Simulation summary

* N in place of one Si atom 5.4 Å below the Si-terminated C49-TiSi2(021) surface, axes a < c < b, N relaxes off the site: r2SCAN+rVV10 on rescaled rev-vdW-DF2 geometries (remark: the same calculation in rev-vdW-DF2 missed its lab check on pure metals; the real surface would probably be partly covered by its own adatoms) N-on-Si defect formation energy E_f (chemical potentials: gas-phase NH3 − 3/2 H2 for N, elemental solid for Si) 2.39 eV
* RhAl(110) slab with one Sb atom substituted at the Rh site 0.2 Å below its Al/Rh-terminated surface, Sb does not stay on-site when relaxed: rev-vdW-DF2 (remark: this method missed its lab check on pure metals) Sb-on-Rh defect formation energy E_f (chemical potentials: gas-phase SbH3 − 3/2 H2 for Sb, elemental solid for Rh) -0.35 eV, segregation energy E_seg with respect to the same type of site at a depth of 4.3 Å (negative if this site is favoured) -3.89 eV
* substitutional Ta at a site 3.7 Å below the Rh(100) surface: RPBE on rescaled rev-vdW-DF2 geometries (remark: the same calculation in rev-vdW-DF2 missed its lab check on pure metals) substitution energy of Ta for Rh relative to bulk Ta and bulk Rh -1.87 eV
* tetragonal MoSi2(110) surface (Mo/Si-terminated) containing one I-on-Mo point defect 0.1 Å deep, I does not stay on-site when relaxed: r2SCAN+rVV10 on rescaled rev-vdW-DF2 geometries (remark: the same calculation in rev-vdW-DF2 missed its lab check on pure metals; metastable, as the impurity lies lower away from the site) E_f(I_Mo) vs. HI(g) − 0.5 H2(g) and solid Mo 0.52 eV, segregation energy E_seg with respect to the same type of site at a depth of 4.6 Å (negative if this site is favoured) -8.35 eV
* substitutional Mg at a top-layer Ni site of the Ni-terminated δ-Ni2Si(100) surface, indexed with b < a < c: rev-vdW-DF2 (remark: this method missed its lab check on pure metals; the clean slab may be magnetic; run without spin, though it may be magnetic) substitution energy ΔE_sub (Mg source: solid Mg, Ni sink: bulk ferromagnetic Ni) -0.50 eV
* B in place of one Al atom 4.0 Å below the Al-terminated Al3Ti(110) surface: rev-vdW-DF2 (remark: this method missed its lab check on pure metals) B-on-Al defect formation energy E_f (chemical potentials: gas-phase BH3 − 3/2 H2 for B, elemental solid for Al) 0.34 eV
* Mo substituting for one Si atom at a depth of 2.6 Å in Si-terminated RhSi(011) (MnP structure), indexed with b < a < c: RPBE on rescaled rev-vdW-DF2 geometries (remark: the same calculation in rev-vdW-DF2 missed its lab check on pure metals) substitution energy of Mo for Si relative to bulk Mo and bulk Si 2.74 eV
* P in place of one Ni atom in the top plane of the ferromagnetic Ni(100) surface: BEEF-vdW on rescaled rev-vdW-DF2 geometries (remark: the same calculation in rev-vdW-DF2 missed its lab check on pure metals) substitution energy ΔE_sub (P source: PH3 gas minus 3/2 H2, Ni sink: bulk ferromagnetic Ni) -1.89 eV, segregation energy E_seg with respect to the same type of site at a depth of 5.2 Å (negative if this site is favoured) -0.84 eV
* CoAl(110) slab with one C atom substituted at the Co site 0.2 Å below its Al/Co-terminated surface, C does not stay on-site when relaxed: r2SCAN+rVV10 on rescaled rev-vdW-DF2 geometries (remark: the same calculation in rev-vdW-DF2 missed its lab check on pure metals; the slab may have a lower magnetic state) substitutional formation energy (C from CH4(g) − 2 H2(g), Co to ferromagnetic solid Co) 3.38 eV, segregation energy E_seg with respect to the same type of site at a depth of 4.1 Å (negative if this site is favoured) -2.39 eV
* Si-terminated tetragonal WSi2(112) surface with one Si atom at 4.4 Å depth replaced by Sn: rev-vdW-DF2 (remark: this method missed its lab check on pure metals) E_f(Sn_Si) with μ_Sn from solid α-Sn and μ_Si from solid Si 2.00 eV
* substitutional Hf at a site 2.1 Å below the Mo(110) surface: RPBE on rescaled rev-vdW-DF2 geometries (remark: the same calculation in rev-vdW-DF2 missed its lab check on pure metals) substitution energy of Hf for Mo relative to bulk Hf and bulk Mo -0.34 eV, segregation energy E_seg with respect to the same type of site at a depth of 4.4 Å (negative if this site is favoured) 0.08 eV
* N in place of one Al atom 2.4 Å below the Al(111) surface, N relaxes off the site: BEEF-vdW on rescaled rev-vdW-DF2 geometries (remark: the same calculation in rev-vdW-DF2 missed its lab check on pure metals; metastable, as a structure with a displaced host atom lies lower) N-on-Al defect formation energy E_f (chemical potentials: gas-phase NH3 − 3/2 H2 for N, elemental solid for Al) 1.19 eV, segregation energy E_seg with respect to the same type of site at a depth of 4.7 Å (negative if this site is favoured) -0.02 eV
* substitutional W at a site 3.8 Å below the Ir(100) surface: RPBE on rescaled rev-vdW-DF2 geometries (remark: the same calculation in rev-vdW-DF2 missed its lab check on pure metals; the real surface reconstructs, unlike this one) substitution energy of W for Ir relative to bulk W and bulk Ir -0.92 eV
* substitutional Pt at a site 1.8 Å below the Cu(100) surface: RPBE on rescaled rev-vdW-DF2 geometries (remark: the same calculation in rev-vdW-DF2 missed its lab check on pure metals) substitution energy of Pt for Cu relative to bulk Pt and bulk Cu -0.54 eV, segregation energy E_seg with respect to the same type of site at a depth of 5.4 Å (negative if this site is favoured) 0.06 eV
* single H-for-Al substitution in the surface plane of NiAl(110) with mixed Al/Ni termination, H sits at the side of the vacancy, whose formation is included: RPBE on rescaled rev-vdW-DF2 geometries (remark: the same calculation in rev-vdW-DF2 missed its lab check on pure metals) substitution energy (H taken from gaseous ½ H2, Al returned to solid Al) 1.83 eV, segregation energy E_seg with respect to the same type of site at a depth of 4.2 Å (negative if this site is favoured) -0.75 eV
* Ti_Si defect 2.1 Å beneath the Sc-terminated (010) surface of ScSi, axes c < a < b, Ti relaxes off the site: BEEF-vdW on rescaled rev-vdW-DF2 geometries (remark: the same calculation in rev-vdW-DF2 missed its lab check on pure metals; a host atom moved far off its site) substitution energy of Ti for Si relative to bulk Ti and bulk Si 2.86 eV
* Ni/Si-terminated NiSi(010) with one Si atom in the outermost plane replaced by Al, indexed with b < a < c: rev-vdW-DF2 (remark: this method missed its lab check on pure metals) substitution energy of Al for Si relative to bulk Al and bulk Si -0.24 eV, segregation energy E_seg with respect to the same type of site at a depth of 5.0 Å (negative if this site is favoured) -0.19 eV
* substitutional N at a site 3.0 Å below the Ru(10-10) surface, N does not stay on-site when relaxed: BEEF-vdW on rescaled rev-vdW-DF2 geometries (remark: the same calculation in rev-vdW-DF2 missed its lab check on pure metals) N-on-Ru defect formation energy E_f (chemical potentials: gas-phase NH3 − 3/2 H2 for N, elemental solid for Ru) 4.08 eV, segregation energy E_seg with respect to the same type of site at a depth of 4.6 Å (negative if this site is favoured) -0.04 eV
* CoSi(100) slab with one Pt atom substituted at the Si site 4.4 Å below its Co/Si-terminated surface: RPBE on rescaled rev-vdW-DF2 geometries (remark: the same calculation in rev-vdW-DF2 missed its lab check on pure metals; the clean slab may be magnetic) substitution energy of Pt for Si relative to bulk Pt and bulk Si 2.06 eV
* substitutional P at a site 2.3 Å below the Pt(111) surface, P does not stay on-site when relaxed: rev-vdW-DF2 (remark: this method missed its lab check on pure metals) P-on-Pt defect formation energy E_f (chemical potentials: gas-phase PH3 − 3/2 H2 for P, elemental solid for Pt) -1.10 eV, segregation energy E_seg with respect to the same type of site at a depth of 4.6 Å (negative if this site is favoured) -0.69 eV
* one zirconium atom incorporated on the silicon sublattice in the outermost plane of the silicon-terminated (111) face of CoSi2: r2SCAN+rVV10 on rescaled rev-vdW-DF2 geometries (remark: the same calculation in rev-vdW-DF2 missed its lab check on pure metals; the thin clean slab is slightly more stable with its upper planes slid) substitution energy of Zr for Si relative to bulk Zr and bulk Si -0.06 eV, segregation energy E_seg with respect to the same type of site at a depth of 6.1 Å (negative if this site is favoured) -0.81 eV
* Au substituting for Ni in amorphous Ni50Zr50, site-averaged: RPBE on r2SCAN geometries (remark: not checked against measurements; a learned potential made the glass; only 2 sites gave a value) energy of substitution with Au and Ni chemical potentials taken from the bulk elements 0.01 eV
* Ir substituting for Ta in amorphous TaN, site-averaged: PBEsol on r2SCAN geometries (remark: not checked against measurements; a learned potential made the glass) energy of substitution with Ir and Ta chemical potentials taken from the bulk elements 2.83 eV
* Cl in place of one Ti atom 3.8 Å below the Si/Ti-terminated Ti5Si3(0001) surface: rev-vdW-DF2 (remark: this method missed its lab check on pure metals) E_f(Cl_Ti) vs. HCl(g) − 0.5 H2(g) and solid Ti 4.27 eV